First-principles data

With HSE06 on r²SCAN geometries, we obtain for a Zn atom (bonded to 4 O and 1 H; to 4 O without the defect; 2.02 Å from the defect) at an O vacancy holding two H (charge 0; as two H on metals; the missing O was bonded to 1 In, 2 Ga and 1 Zn; nearest metals Zn at 1.9 Å, Ga at 2.0 Å, In at 2.2 Å, Ga at 3.0 Å and Ga at 3.2 Å) in a-InGaZnO (In:Ga:Zn = 1:2:1) (remark: such values missed their lab check; a learned potential made the glass; includes a lasting rearrangement of the glass; the sign means little, as η is near 1) a ⁶⁷Zn quadrupolar coupling constant C_Q of -23.8 MHz. With HISS, we obtain for Ga at the P position (GaP) in InP (indium phosphide) (spin state with total moment 2 μB for defect charge +2 and 3 μB for defect charge +1) (remark: one charge is never the lowest (negative U); the same atoms are lower as another defect; the spin is unsure; this method missed its lab check) a transition level ε(+1/+2) measured from the VBM of 0.16 eV and a transition level ε(+1/+2) measured down from the CBM of 1.56 eV. With rev-vdW-DF2, we obtain for the reaction CH2CC* + O* → CHCC* + OH* on the Co(0001) surface (remark: not checked against measurements) a reaction energy at infinite separation of the adsorbed species of 0.43 eV. Calculations on the reaction O-[C3H9Si]* + AlMe3 → O-AlMe2* + [C3H9Si]Me (AlMe3 = trimethylaluminium) at a full inhibitor layer of (dimethylamino)trimethylsilane (bound by SiMe3(NMe2) + H* → SiC3H9* + C2H7N; 2.8 per nm²) on amorphous SiO2 with 4.1 OH per nm² (1.45 nm² cell, gas at 10 Pa) with transition-state theory on rev-vdW-DF2//r²SCAN+rVV10 (remark: not checked against measurements; one patch of a glass that a learned potential made; the slab has a lower form; with estimated vibrations) yield a log10 k_fwd (k_fwd in s⁻¹, adsorbed reactant) at 250 °C of -7.9. Calculations on dissolved Ti in HfN [Fm-3m] (rich limits set by the pure elements or spontaneous vacancies, ignoring other compounds) with r2SCAN (remark: this method missed its lab check) yield an equilibrium activation energy for diffusion by the Hf vacancy mechanism, relative to its most stable site (Hf-rich limit) of 5.00 eV and a Q (V_Hf mechanism, equilibrium, N-rich, from the most stable site) of 4.12 eV. Calculations on a substitutional Ti impurity (TiC) in cubic C [Fd-3m] (1e20 neutral defects per cm³ at 300 K, in the relaxation time approximation) with HSE06 (partly with r²SCAN force constants) + T-matrix and Boltzmann transport (remark: the same calculation in r2SCAN missed its lab check; from a small supercell, whose images affect the defect strongly) yield a frequency below which phonons contribute 50% of κ_L of 4.7 THz and a phonon mean free path at 50% cumulative thermal conductivity of 2300 nm. With optB88-vdW//rev-vdW-DF2, we obtain for CCHCHCHCC* → CCHCCHCC* + H* on Ru(10-15) (remark: the same calculation in rev-vdW-DF2 missed its lab check; the barrier may be far too high, as the path may not begin at the reactant's lowest pose) a forward activation barrier from the adsorbed reactant of 1.67 eV. Calculations on the gas-phase dissociative ionization e⁻ + CF2ClBr → CF2Cl⁺ + Br + 2 e⁻ with r²SCAN-D4//ωB97X-D3(BJ) yield a 0 K thermochemical threshold energy of 11.22 eV. Calculations on a free pair of neutral sulfur and gallium atoms (lowest potential curve found, separated-atom asymptote set to zero) with scalar-relativistic PBE0 (remark: not checked against measurements) yield an interatomic potential energy U(r) at r = 1.8 Å of -2.691 eV and an interatomic potential energy U(r) at r = 2 Å of -3.614 eV. With CCSD(T)//ωB97X-D3(BJ), we obtain for the gas-phase dissociation GaH2(NMe2) → GaH(NMe2) + H (remark: not checked against measurements) a BDE at 0 K of 3.51 eV. Calculations on an In atom (neighbours O at 2.06, 2.08, 2.10, 2.10 and 2.20 Å; nearest metal Ga at 3.15 Å) in am-InGaZnO4 (sample 5, generated by quenching, no defect introduced) with HSE06 ΔSCF on r²SCAN geometries (remark: not checked against measurements; a learned potential made the glass) yield an In 3d core-level binding energy shift relative to the In average in the defect-free film of -0.13 eV. With PBE0-D3(BJ), we obtain for gaseous [Ag(NEt2)]2 a shortest center-to-ligand Ag-N distance of 2.268 Å, a d_max(Ag-N), center to ligand of 2.271 Å, an IAO partial charge of the central Ag atom of 0.53 e, a Bader partial charge on the Ag centre of 0.45 e and a M–M distance, where M is the central atom of 2.675 Å. With HSE06-D3(BJ)//r²SCAN+rVV10 with a ωB97M-V cluster correction, we obtain for the etch step (*N)2(*NH)Si(OH) + HF(g) + HF(g) → (*N)2SiF(OH)···*NH2 + HF(g) (HF adding across the Si-N back bond (to *NH), with a second HF as the proton's relay) on β-phase Si3N4 (0001) surface functionalized with OH at 6.0 groups/nm² and NH at 6.0 groups/nm² (in-plane cell area of 1.50 nm²) (remark: r2SCAN+rVV10 missed its lab check on barriers; a higher saddle may lie on the way; the surface is metastable, as it has a lower form) an E(TS) − E(adsorbed reactants) of 0.97 eV, a transition-state energy minus the sum of the isolated reactant energies of -0.11 eV, a reverse energy barrier ΔE‡ relative to an intermediate of 0.71 eV and a maximum energy increase from any state to any later state along the reaction path, counting desorption of 1.54 eV. With optB88-vdW//rev-vdW-DF2, we obtain for the reaction MoO2Br2* + Al* → MoO2Br* + AlBr* on the Mo(111) surface (remark: this method puts whole depositions too far uphill) a reaction energy at infinite separation of the adsorbed species of -0.15 eV. With r²SCAN+rVV10, we obtain for titanium-doped Hf0.5Zr0.5O2, orthorhombic, space group Pbcn (No. 60), 3.12% cation-site doping (fully relaxed, single Zr16Hf15TiO64 SQS) (remark: not checked against measurements) a shortest axis of the pseudocubic unit cell of 4.942 Å, a middle pseudocubic lattice parameter of 5.194 Å and a longest pseudocubic lattice constant of 5.683 Å. With B2GP-PLYP-D3(BJ)//ωB97X-D3(BJ), we obtain for the SiHF + Cl⁻ channel of DEA to gaseous SiHFCl (remark: not checked against measurements) a 0 K thermochemical threshold energy of -0.11 eV. Calculations on gaseous Ir(NH3) (name: ammineiridium) with CCSD(T)//ωB97X-D3(BJ) (remark: not checked against measurements) yield a first vertical ionization energy of 6.95 eV, an adiabatic IP of 6.96 eV, an adiabatic electron affinity (optimised anion fragmented but still loosely held together) of 0.88 eV and an anion vertical detachment energy (anion consists of loosely bound fragments) of 1.90 eV. Calculations on the gas-phase dissociation Al(NMe3) → Al + NMe3 with PBE0-D3(BJ)//ωB97X-D3(BJ) (remark: not checked against measurements) yield a BDE at 0 K of 0.71 eV. With r²SCAN + defect scattering theory, we obtain for off-center N on Si's site in WSi2 [I4/mmm] (remark: not checked against measurements; only the initial slope, as a whole at.% may add far less; may not be converged with the cell's size) an isotropic average of the dilute-limit defect resistivity per at.% of 20.1 μΩ cm per at.%, a dilute-limit defect resistivity per at.% for current along a of 22.2 μΩ cm per at.% and a dilute-limit defect resistivity per at.% for current along c of 15.7 μΩ cm per at.%. Calculations on the reaction AsH3(g) → AsH2* + H* (dissociative adsorption) at the two atoms of one dimer (bare Ge and bare Ge) on clean strained-Ge (001) surface (2×1, −1.5% in-plane strain) (surface supercell of 2.48 nm²) with HSE06-D3(BJ)//r²SCAN+rVV10 (remark: r2SCAN+rVV10 missed its lab check on barriers) yield a surface reaction barrier from the adsorbed reactant, E_act of 0.84 eV, a ΔE‡ measured from the infinitely separated reactants of -0.15 eV and an activation energy for the back reaction of 1.68 eV. With HSE06, we obtain for a stack of SiO2 on relaxed Si0.25Ge0.75(001) (interface ID: 1) (remark: one small model of the interface; the alloy is an ordered stand-in; this method missed its lab check) a VBM difference, Si0.25Ge0.75 minus amorphous SiO2 of 4.35 eV and an E_CBM(a-SiO2) − E_CBM(Si0.25Ge0.75) of 2.29 eV. Calculations on single Mo atom on freestanding 1H-MoS2 monolayer with an S divacancy formed by removing the top and bottom S atoms of one column (as adsorbed) with r²SCAN+rVV10 yield a Bader charge of Mo of 0.54 e, a Hirshfeld magnetic moment of Mo of 1.70 Bohr magnetons, a net spin moment of 2 Bohr magnetons and a nearest-neighbour Mo-Mo distance of 2.56 Å. With PBEsol, we obtain for the band of the torsion of CH3 bonded to N (mixed with the skeletal bend at Si bonded to two C, N and O; the higher in wavenumber of 2 such; one mode per cell) at the reacting site after the step O-H* + SiMe2(NMe2)2 → O-SiMe2(NMe2)* + HNMe2 on hydroxylated (-111)-oriented monoclinic HfO2 surface with 2.3 × 10¹⁴ terminal and 2.3 × 10¹⁴ bridging OH per cm² (simulation cell of 1.3 nm²) (remark: such values missed their lab check in r2SCAN+rVV10; the product may have lower forms) a wave number (harmonic) of 322 cm-1. With r2SCAN, we obtain for C at the O position (CO) in cubic Y2O3 [Ia-3] a nearest-neighbour distance d_NN of C (neighbour: O), charge +4 of 1.30 Å, an off-centre displacement of the C atom at charge +4 of 2.23 Å, a nearest-neighbour distance d_NN of C (neighbour: O), charge +3 of 1.40 Å, an off-centre displacement of the C atom at charge +3 of 2.18 Å, a nearest-neighbour distance d_NN of C (neighbour: O), charge +2 of 1.34 Å and an off-centre displacement of the C atom at charge +2 of 1.22 Å. With HSE06 (relaxed in HSE06) + transition-state theory with r²SCAN prefactors, we obtain for interstitial H in amorphous Ga-Zn oxide (Ga:Zn = 1:5) (150-atom sample no. 3) (remark: a learned potential made the glass; the activation energy is too high, to judge by measurements) a base-10 logarithm of the defect diffusivity in cm²/s at 100 °C, Fermi energy at the conduction band edge, with trapping at charge -1 of -14.6, a base-10 logarithm of the defect diffusivity in cm²/s at 200 °C, Fermi energy at the conduction band edge, with trapping at charge -1 of -11.7, a base-10 logarithm of the defect diffusivity in cm²/s at 300 °C, Fermi energy at the conduction band edge, with trapping at charge -1 of -10.0 and a base-10 logarithm of the defect diffusivity in cm²/s at 400 °C, Fermi energy at the conduction band edge, with trapping at charge -1 of -8.8. With TASK on r²SCAN geometries, we obtain for R3m InGaZnO4 with Zr substituted for 6.25% of the In atoms (7.7×10²⁰ cm⁻³) (Ga and Zn on separate crystal planes, periodically arranged neutral dopants, cell fixed to the undoped r2SCAN one, spin-orbit interaction omitted) (remark: not checked against measurements) a theoretical undoped band-gap energy E_g0 of 2.672 eV. Calculations on W at the Cd position (WCd) in wurtzite CdSe with r²SCAN+rVV10 yield a Bader charge on W for defect charge state q = +2 of 1.38 e and a Bader charge on W for defect charge state q = +1 of 1.23 e. Calculations on As substituting for Si at the (011) twin boundary in MnP-type NiSi (one solute atom per 0.66 nm²) with PBEsol (remark: not checked against measurements) yield a minimum segregation energy over all sites, relative to a substitutional site in bulk NiSi (negative if bound) of -0.06 eV. With optB88-vdW//rev-vdW-DF2, we obtain for the reaction Al(C2H5)2* + RuCl4* → Al(C2H5)2Cl* + RuCl3* on Al-terminated RuAl(100) (remark: the same calculation in rev-vdW-DF2 missed its lab check) a ΔE‡ from the separately adsorbed reactants of 0.08 eV. With LDA, we obtain for polar orthorhombic (Pca21) Hf0.5Zr0.5O2 with Ce on 6.25% of the cation sites ((111) film, biaxial strain ε = +2%, one quasi-random cation arrangement in a Hf15Zr15Ce2O64 cell) (remark: not checked against measurements) an ε_r^S (static, mean) of 26.4, a low-frequency dielectric constant along the growth direction at constant strain of 25.1, a mean electronic dielectric constant of 5.49, a static dielectric constant for E ∥ a (long axis), clamped cell of 22.5, a static dielectric constant along b at fixed strain of 28.8 and a low-frequency dielectric constant along [001], the polar axis, at constant strain of 27.9. Calculations on the aqueous conversion of [CoBr(H2O)5]⁺ (octahedral, quartet) to [CoBr(H2O)4]⁺ (trigonal bipyramidal, quartet) (liquid water as the balancing species) with r²SCAN-D4/SMD//B3LYP-D4 with no outer waters (remark: not checked against measurements) yield a standard ΔG at 25 °C of 10.8 kJ mol⁻¹. Calculations on the reaction Si-N + NH3 → Si-NH2 + H-N of one molecule with one Si-N bond in amorphous SiBCN with 8% H (modelled as Si28B24N54C8H10) (at one 1.67 Å bond picked as typical, with the attacked Si bonded to 3 N and 1 C, and the leaving N to 3 Si at angles of 124° and 140° to the bond) with PBE0-D3(BJ) on r²SCAN+rVV10 geometries (remark: barely checked against measurements; the glass is a bond-switching model; other bonds change too; this glass's gap and easiest reactions may be those of defects; probably about 0.2 eV too low, to judge by coupled cluster on molecules; the attacked bond doesn't fully break) yield a reaction barrier measured from the free molecule and the empty glass of 3.77 eV and an energy barrier relative to the most stable pre-reaction complex at the bond of 1.28 eV.